Calculated properties

According to r2SCAN meta-GGA, a Ga atom (bonded to 4 O; 3.91 Å from the defect) at interstitial H (charge -1; as a hydroxyl; nearest metals In at 2.4 Å, Ga at 2.5 Å, Ga at 2.7 Å, In at 2.8 Å and In at 2.8 Å) in a-In–Ga–Zn–O with cation ratio In:Ga:Zn = 1:4:1 (remark: such values missed their lab check; a learned potential made the glass; metals trap two of the electrons, and in HSE06 such forms are almost never as stable as charge +1; includes a lasting rearrangement of the glass) has a C_Q (e²qQ/h) of ⁷¹Ga of 22.0 MHz and a quadrupolar asymmetry parameter ηQ of 0.86.

According to r2SCAN meta-GGA, Se on O's site in PbZrO3 in Pbam (on the 4f site with 2 Zr neighbours at a mean 2.05 Å) has a r_min(Se–O), charge state q = +6 of 1.74 angstrom, an off-center distance of the Se dopant, charge state +6 of 1.97 angstrom, a r_min(Se–Zr), charge state q = 0 of 2.52 angstrom, an off-center distance of the Se dopant, charge state 0 of 0.06 angstrom, a r_min(Se–Zr), charge state q = -2 of 2.56 angstrom and an off-center distance of the Se dopant, charge state -2 of 0.08 angstrom.

At the r2SCAN meta-GGA level, an O atom (neighbours Zn at 1.95 Å (which has 4 O), In at 2.11 Å (6 O), In at 2.14 Å (6 O); 3.74 Å from the defect) at an O vacancy with one H 2.7 Å away (charge -1; as H on metal; the missing O was bonded to 4 Zn; the metals nearest to the vacant site are Zn at 1.6 Å, Zn at 1.7 Å, Zn at 1.7 Å, Zn at 2.8 Å and Zn at 3.1 Å) in In-Zn-O in the amorphous phase (In:Zn at. ratio 1:5) (remark: not checked against measurements; a learned potential made the glass; metals trap two of the electrons, and in HSE06 such forms are almost never as stable as charge +1; without the cell's charged background, about 0.2 eV higher per unit of positive charge; with the core hole its sign may differ) shows an O 1s BE shift (initial state only) vs. mean O BE of the defect-free film of -0.36 eV and an O 1s BE shift (initial state only, same atom, defective minus pristine) of -0.67 eV.

At the one-shot HSE06 on r²SCAN+rVV10 orbitals and geometries level, a free-standing HfO₂ slab (parent phase: tetragonal P42/nmc, orientation: (001), cation layers: 6) (ε∥ = +3% (biaxial), both faces clean, (hkl) in the 3.6 × 3.6 × 5.2 Å setting) (remark: not checked against measurements) shows a relative energy of the identically strained bulk counterpart (unstrained monoclinic P21/c bulk taken as zero) of 265.8 meV per cation.

At the r2SCAN meta-GGA level, CdS:Al (wurtzite, P6₃mc) with Al replacing 1.39% of the Cd atoms (2.8×10²⁰ cm⁻³) (periodic doping, neutral charge state, lattice vectors held at pristine r2SCAN+rVV10 values, SOC off) (remark: the same calculation in HSE06 missed its lab check) shows a computed Δ(EC − EV) of the pristine host with the same density n of jellium-compensated electrons of -0.008 eV, an increase in the absorption threshold energy on adding the same number of electrons to the undoped host in jellium of 0.762 eV, a m*e,opt of the undoped host at matched carrier density with jellium compensation of 0.304 m_0 and an unscreened plasma frequency of the undoped host with the same number of electrons in a jellium background of 1.12 eV.

According to RPBE//r²SCAN+rVV10, the reaction O-H* + ZnEt2 → O-ZnEt* + C2H6 (first ligand exchange) on GaAs(110), with one OH on each top Ga and one H on each top As (1.35 nm² cell) (remark: r2SCAN+rVV10 missed its lab check on barriers) has an activation energy with respect to the adsorbed reactant of 0.88 eV, an apparent activation energy (TS relative to the separated reactants) of 1.26 eV, a barrier for the back reaction of the adsorbed products of 1.79 eV and an overall activation energy, largest rise from any state to a later one, with desorption included of 1.26 eV.

At the r²SCAN+rVV10 on rescaled rev-vdW-DF2 geometries level, Sc-terminated ScSi(010) with one Si atom 2.1 Å below the surface replaced by Ru (c < a < b setting) (remark: the same calculation in rev-vdW-DF2 missed its lab check on pure metals; run without spin, though it may be magnetic; reference state: run without spin, though it may be magnetic) shows an E_seg (vs. equivalent site 5.4 Å deep, negative when this site is preferred) of -0.20 eV.

According to DD-r²SCAN, the point defect Si_Hf in HfZrO₄ in Pc (spin magnetic moments of 0 and 1 μB in charge states 0 and -1, respectively, metastable in charge state -1) (remark: it has rearranged away from the named sites; the host also self-traps holes; such values missed their lab check) has a vertical photoluminescence energy for hole capture at charge -1 of 4.54 eV.

At the PBEsol on r²SCAN geometries level, amorphous Ni₆₀Nb₄₀ with one added Ag atom (atom relaxed after insertion at the largest voids, unweighted mean over sites) (remark: not checked against measurements; a learned potential made the glass) shows a formation energy in the Ag-rich limit (bulk Ag reference) of 1.31 eV.

At the DFT (PBEsol) level, Ir randomly substituted for Ti in orthorhombic TiSi₂ in Fddd (2.9 defects per 100 lattice sites, i.e. 9% of the Ti sublattice) shows a typical nearest-neighbour Ir–Ir separation of 4.38 angstrom, a typical interatomic distance from iridium to the closest titanium atom of 3.14 angstrom, a typical interatomic distance from iridium to the closest silicon atom of 2.51 angstrom, a typical nearest-neighbour Ti–Ti separation of 3.15 angstrom, a typical interatomic distance from titanium to the closest silicon atom of 2.52 angstrom and a typical nearest-neighbour Si–Si separation of 2.50 angstrom.

At the LAK on r²SCAN geometries level, GaAlAs2 (P-4m2) with S on 1.56% of the As sites (3.4×10²⁰ cm⁻³) (ordered alloy, periodic array of neutral dopants, at the undoped r2SCAN lattice, no spin-orbit coupling) (remark: the same calculation in HSE06 missed its lab check; the sampled k-points may miss some valleys) shows an increase in the absorption threshold energy on adding the same number of electrons to the undoped host in jellium of 0.182 eV, a m*e,opt of the undoped host at matched carrier density with jellium compensation of 0.311 m_0 and an unscreened plasma frequency of the undoped host with the same number of electrons in a jellium background of 1.23 eV.

According to DFT (PBEsol), Cu transport along the Σ11 (113)/[11̄0] symmetric tilt grain boundary in face-centred cubic Rh (remark: the same calculation in r2SCAN missed its lab check) has an activation enthalpy of diffusion in the [11̄0] direction, including any defect formation enthalpy of 2.68 eV, an activation enthalpy of diffusion in the [332̄] direction, including any defect formation enthalpy of 3.37 eV, a change in diffusion activation energy from bulk to boundary (direction of lowest activation energy) of -1.10 eV and a segregation-corrected activation energy difference, Qgb + E_seg − Q_bulk (easiest direction) of -1.25 eV.